We ran r2SCAN+rVV10 on monoclinic (P21/c) Hf0.5Zr0.5O2 with La on 6.25% of the cation sites, Sc on 6.25% of the cation sites and compensating vacancies on 3.12% of the O sites (stress-free, one quasi-random Hf14Zr14La2Sc2O62 cell) and found that its effective coordination number of Sc is 5.7, its mean interatomic distance from Sc to its bonded neighbors is 2.113 angstrom, its effective coordination number of O is 3.3 and its mean interatomic distance from O to its bonded neighbors is 2.137 angstrom.
When a Ga atom (with a share of the trapped electrons; neighbours O at 1.87, 1.93 and 1.98 Å; nearest metal Zn at 2.39 Å; 4.47 Å from the defect) at interstitial H (charge -1; as a hydroxyl; nearest metals Ga at 2.4 Å, Zn at 2.5 Å, Zn at 2.6 Å, In at 2.7 Å and In at 2.8 Å) in amorphous InGaZnO$_4$ generated with a cooling rate of 3 K/ps is calculated with r2SCAN ΔSCF (remark: not checked against measurements; a learned potential made the glass; metals trap two of the electrons, and in HSE06 such forms are almost never as stable as charge +1; includes a lasting rearrangement of the glass; without the cell's charged background, about 0.2 eV higher per unit of positive charge), the Ga 2p core-level binding energy shift relative to the Ga average in the defect-free film is -0.07 eV.
When neutral hydrolysis of the B-F bond of [B(OH)$_2$F-F]⁻ in water (3 further explicit waters, in pure water, dissociative path) is calculated with ωB97M-V/SMD//B3LYP-D4 (remark: this method missed its lab check; the change with temperature is unreliable), the maximum Gibbs energy rise from the reactants or any minimum to a later transition state at 80 °C is 66.8 kJ/mol, the lg(k/s⁻¹) per bond from Eyring theory in pure H2O at 80 °C is 3.0, the maximum Gibbs energy rise from the reactants or any minimum to a later transition state at 160 °C is 79.7 kJ/mol and the lg(k/s⁻¹) per bond from Eyring theory in pure H2O at 160 °C is 3.3.
We ran HSE06//r2SCAN+rVV10 on 4H-SiC(0001), with one H on each top Si atom, after adsorbing 6.1 HF per nm² (0.98 nm² cell) (remark: a rebuilt layer, which a real surface needn't reach; on the hexagonally stacked one of this polytype's two terraces; r2SCAN+rVV10 missed its lab check on level shifts) and found that its modification-induced vacuum level shift, measured against the potential deep inside the slab is 0.77 eV.
We ran r2SCAN on interstitial H near the interface of pseudomorphic Al0.25Ga0.75N on GaN(0001) (2.5 Å into the Al0.25Ga0.75N from interface 1, the Ga face, (0001), of GaN against Al0.25Ga0.75N, bonded to 1 Ga + 1 N at charge +1, bonded to 1 Al + 2 Ga at charge -1) (remark: one site in one model; its depth differs with its charge; the same calculation in HSE06 missed its lab check) and found that its Hubbard U of the defect level, U_eff, with q = 0 as the middle charge state is -1.50 eV.
We ran RPBE on rescaled r2SCAN geometries on a free-standing (100) nanofilm (thickness 0.76 nm) of cubic Rh (rhodium metal) [No. 225] (4 atomic layers, with 6.9 F atoms/nm² adsorbed in an ordered layer on the top face) (remark: not checked against measurements) and found that its adsorption energy per F atom relative to ½ F$_2$ (negative = bound, no ZPE) is -2.58 eV.
When solid Si2H6S (SMILES [SiH3]S[SiH3]) (molecular crystal, space group Pbcn, 8 formula units per primitive cell) is calculated with rev-vdW-DF2 (remark: this method missed its lab check on differences between like compounds), the zero-point energy change on sublimation is -3.8 kJ/mol.
When the reaction Cu(dmap)2* → Cu(dmap)* + dmap* on Al-terminated θ-CuAl2(001) precovered with 15.9 Al per nm² (1.83 nm² cell, dmap: 1-dimethylamino-2-propoxide) is calculated with harmonic transition-state theory on RPBE//rev-vdW-DF2 (remark: an adsorbed state may be short-lived; the surface itself rearranges; may be too fast, as any rise to the separated fragments isn't counted), the log10 of the forward rate coefficient in s⁻¹ at 200 °C is 8.0, the log10 of the forward rate coefficient in s⁻¹ at 300 °C is 8.6 and the log10 of the forward rate coefficient in s⁻¹ at 400 °C is 9.0.
When an isolated pair of neutral As and Xe atoms (lowest electronic state found, spin-unrestricted) is calculated with scalar-relativistic r2SCAN (remark: spin-contaminated, so the true ground state's may differ), the number of spin-up minus spin-down electrons with the atoms 0.5 Å apart is 1.
We ran HSE06-D3(BJ)//r2SCAN+rVV10 on the reaction Ru(tmm)(CO)3 → Ru(tmm)(CO)2* + CO (Ru(tmm)(CO)3 = tricarbonyl(trimethylenemethane)ruthenium) on methyl-terminated amorphous SiO$_2$ with residual OH (2.8 Si-CH$_3$ and 1.4 OH per nm²), a model of SiOCH (1.45 nm² cell) (remark: r2SCAN+rVV10 missed its lab check on barriers; one patch of a glass that a learned potential made; the slab may have a lower form) and found that its ΔE‡ (from the adsorbed state) is 1.85 eV and its transition-state energy referenced to the reactants at infinite separation is 1.16 eV.
We ran B3LYP-D4/C-PCM on the reaction of the NH$_2$O⁻ anion with Si(OSiH$_3$)F$_2$–OSiH$_3$ (model compound for SiO$_2$) that cleaves the Si–O linkage in water (3 further explicit waters, etchant at 1 mol/L, associative path) (remark: this method missed its lab check) and found that its free-energy increase ΔG at 25 °C between the two states identified by ωB97M-V as setting the barrier is 75.0 kJ/mol.
When a free-standing (111) film of 8 cation layers cut from monoclinic (P21/c) ZrO2 (in-plane lattice relaxed, with areas as cut, bare) is calculated with r2SCAN+rVV10 (remark: not checked against measurements), the layer-averaged cation Bader charge (cation layer 1 from the surface, mean of top and bottom) is 2.63 e, the layer-averaged cation Bader charge (cation layer 2 from the surface, mean of top and bottom) is 2.67 e, the layer-averaged cation Bader charge (cation layer 3 from the surface, mean of top and bottom) is 2.67 e and the layer-averaged cation Bader charge (cation layer 4 from the surface, mean of top and bottom) is 2.67 e.
We ran RPBE//rev-vdW-DF2 on the reaction Ti(CH3CH(CH3)O)3(NH2)* → Ti(CH3CH(CH3)O)3(NH)* + H* on N/Ti-terminated TiN(100) and found that its activation energy (E$_a$) relative to the adsorbed reactant state is 1.44 eV.
When $\mathrm{Cl_{C}}$ in cubic C (carbon) [No. 227] (charge +1, spin 1, about C2v symmetry, nucleus: C with 4 C at 1.52 to 1.54 Å, 3.65 Å from the atom with the most spin, mean of 4 alike) is calculated with HSE06, the A$_{iso}$(¹³C) is 7.39 MHz, the b(¹³C) (where A∥ = a + 2b) is 0.76 MHz, the ∫(ρ↑ − ρ↓) dV over the atom's Voronoi cell is 0.012 electrons, the s-projected spin magnetization within the atom's PAW sphere is 0.002 electrons and the PAW-sphere p spin population of the atom is 0.006 electrons.
We ran LDA on wurtzite GaN alloyed with Er at 50% of the cation sites (stress-free, one quasi-random Ga24Er24N48 cell, uniform polarization reversal through the layered hexagonal structure) (remark: the same calculation in r2SCAN+rVV10 missed its lab check; real films switch at far lower fields) and found that its intrinsic coercive field from max. dE/dP along the path, forward switching is 11.9 MV/cm and its intrinsic E$_c$ from the steepest slope of the path (backward) is 12.4 MV/cm.
When the reaction MoO2Cl2 → MoO2Cl* + Cl* at a full inhibitor layer of ethanethiol (bound by EtSH → C2H5S* + ½ H2; 5.9 per nm²), less one molecule per cell, on bare Mo(110) (1.54 nm² cell) is calculated with optB88-vdW//r2SCAN+rVV10 (remark: not checked against measurements), the ΔE, separated reactants → adsorbed products is -3.37 eV.
We ran ωB97M-V//PBE0-D3(BJ) on the gas-phase reaction SiCl3(O2CH) → SiCl3 + O2CH (remark: not checked against measurements) and found that its bond dissociation enthalpy at 298 K is 495.6 kJ/mol, its reaction Gibbs free energy at 298 K and 1 bar is 442 kJ/mol, its reaction Gibbs free energy at 500 K and 1 bar is 405 kJ/mol and its reaction Gibbs free energy at 700 K and 1 bar is 368 kJ/mol.
We ran RPBE on r2SCAN geometries on an Sb atom inserted into amorphous WN (relaxed from the largest voids, mean over sites) (remark: not checked against measurements; a learned potential made the glass; the glass settled further at some sites) and found that its formation energy in the Sb-rich limit (bulk Sb reference) is 2.08 eV.
We ran ωB97M-V//ωB97X-D3(BJ) on gaseous MnO2F (name: fluorodioxomanganese) (remark: a ground state's spin is unsure) and found that its energy of the optimised anion relative to the vertically formed anion is -0.39 eV.
When the reaction Al(N(CH3)2)2(EtCp)* → Al(N(CH3)2)(EtCp)* + N(CH3)2* on Al/Ir-terminated IrAl(110) is calculated with rev-vdW-DF2 (remark: this method puts whole depositions too far uphill), the surface reaction energy ΔE, each adsorbate in its own cell is -0.01 eV.
When the W + Ir system (two neutral atoms in free space) (lowest electronic state found, classical scattering by the repulsive part of the potential, by centre-of-mass energy) is calculated with scalar-relativistic LDA (remark: not checked against measurements), the transport cross section at 100 eV is 5.04 Å², the transport cross section at 300 eV is 3.52 Å², the transport cross section at 1000 eV is 2.16 Å² and the transport cross section at 3000 eV is 1.28 Å².
When Pd hopping between interstitial positions in monoclinic ordered Hf$_{0.5}$Zr$_{0.5}$O$_2$ [No. 7] (an ordered alloy, path: the lowest for long-range travel along one line, charge 0) is calculated with PBEsol (remark: not checked against measurements), the diffusion barrier is 0.91 eV.
When the gas-phase dissociative electron attachment e⁻ + SiEtCl2 → SiCl2 + C2H5⁻ is calculated with B2GP-PLYP-D3(BJ)//ωB97X-D3(BJ) (remark: not checked against measurements), the 0 K thermochemical threshold energy is 2.25 eV.
When an O atom (neighbours In at 2.03 Å (which has 4 O), In at 2.12 Å (5 O), In at 2.25 Å (5 O), In at 2.30 Å (6 O); 1.85 Å from the defect) at an O vacancy (charge +2; the missing O was bonded to 2 In and 1 Zn; nearest metals In at 2.3 Å, In at 2.4 Å, Zn at 2.8 Å, In at 2.8 Å and In at 3.1 Å) in amorphous indium gallium zinc oxide with an atomic ratio of In:Ga:Zn = 2:1:2 is calculated with HSE06 on r2SCAN geometries (remark: such values missed their lab check; a learned potential made the glass), the ¹⁷O quadrupole coupling constant (C_Q) is -1.72 MHz and the EFG asymmetry parameter η is 0.53.
We ran r2SCAN+rVV10 on an inhibitor layer of bis(dimethylamino)dimethylsilane (bound by SiMe2(NMe2)2 + H* → SiC4H12N* + C2H7N) on Cu$_2$O(100) slab with 5.6 bridge-bonded OH per nm² (native Cu oxide model) (1.43 nm² cell, 0.7 molecules per nm²) and found that its HOMO level of the slab relative to vacuum is -3.91 eV and its E$_{LUMO}$ of the slab relative to E$_{vac}$ is -2.76 eV.
We ran PBEsol on rescaled r2SCAN geometries (VASP) on Mo_Al at the ISF on the (111) plane in cubic Al (aluminum) [No. 225] (remark: not checked against measurements; the reference site may not be converged) and found that its E$_{seg}$ at the site nearest the fault plane, negative for binding is 0.026 eV and its segregation energy at the lowest-energy site near the fault (negative = bound) is -0.070 eV.
When the etch step (*Si)(*SiH)2SiH + H2O(g) + H2O(g) → (*Si)(*SiH)2Si(OH) + H2(g) + H2O(g) (H2O replacing H, with a second H2O as the proton's relay) on Si(110), with one H on each top Si atom (1.25 nm² cell) is calculated with r2SCAN+rVV10, the zero-point vibrational energy (ZPVE) correction to the barrier height from the adsorbed state is -0.07 eV, the zero-point energy difference, transition state minus isolated reactants is 0.05 eV, the change in zero-point energy on co-adsorption of the two molecules before they react is 0.12 eV and the zero-point contribution to ΔE$_{rxn}$ from separated reactants to separated products is -0.14 eV.
When $\mathrm{Cl_{O}}$ in wurtzite zinc(II) oxide [No. 186] (with the pure elements as reservoirs) is calculated with r2SCAN with HSE06 band edges (remark: not converged with the cell's size; not checked against measurements), the E$_{form}$ (E$_F$ at midgap) is 0.72 eV and the equilibrium charge state for a mid-gap Fermi level is 1 e.
When the gas-phase dissociative electron attachment e⁻ + InBr3(thf) → InBr2(thf) + Br⁻ (thf: tetrahydrofuran) is calculated with B2GP-PLYP-D3(BJ)//ωB97X-D3(BJ) (remark: not checked against measurements), the 0 K thermochemical threshold energy is 0.22 eV.
When the aqueous cleavage of the Si-O bond of Si(OSiH3)2(CH3)-OSiH3 (a cluster model of a low-k organosilicate) by HF with HCl (3 further explicit waters, etchant at 1 mol/L, its parts already together, associative path) is calculated with LC-ωPBE-D3(BJ)/SMD//B3LYP-D4 (remark: this method missed its lab check; in ωB97M-V/SMD it lies below a neighboring minimum, so is no barrier from that side), the free energy of the second transition state (Si–O bond breaking) relative to the isolated reactants at 25 °C is 58.6 kJ/mol.
When titanium-doped wurtzite Al$_{0.67}$Sc$_{0.33}$N (6.25% of the cation sites) with 2.08% compensating cation vacancies (stress-free, one quasi-random Al28Sc16Ti3N48 cell) is calculated with r2SCAN+rVV10, the longitudinal bulk acoustic wave velocity along the c axis, open circuit is 8.14 km s⁻¹.
We ran r2SCAN+rVV10 on polar orthorhombic (Pca21) Hf0.5Zr0.5O2 with La on 6.25% of the cation sites and P on 6.25% of the cation sites (stress-free, one quasi-random Hf14Zr14La2P2O64 cell, single domain, axis 1 the long one and 3 along the polarization as counted from fluorite) (remark: not checked against measurements; the polar phase is strongly distorted; a more distorted form of the stress-free polar phase is lower) and found that its elastic modulus C44 is 67 GPa, its elastic modulus C55 is 23 GPa and its elastic modulus C66 is 60 GPa.